At the DFT (r2SCAN) level, a Zr_Zn center in 2H-zinc monosulfide (substitution level 1/18) shows an energy of substitution of 1.00 eV.
At the hybrid DFT (HSE06) level, ZrTi2C3 (I4/mmm) (remark: doubtful: it includes the strain energy of another functional's geometry) shows a heat of formation of -0.93 eV/atom.
At the PET-OMat-S (machine-learned potential) level, the (001) orthorhombic NbPtSi surface (Pnma) (film thickness 14.7 Å) shows a surface energy of 2.15 J/m^2.
According to DFT-PBEsol, tetragonal CrPt5 (P4/mmm) has a transverse wave speed cT in a polycrystalline solid of 2.240 km s⁻¹ and a Debye temperature derived from elastic moduli of 308.0 K.